The (110) facet of tetragonal Li2ClF (space group P4/mmm, No. 123) (t_film = 21.2 Å) was studied in DFT-PBEsol, where its surface formation energy equals -0.26 J/m².